## La2O5Sn (space group Pbam, no. 55)
DFT-r2SCAN results
enthalpy of formation: -3.01 eV/atom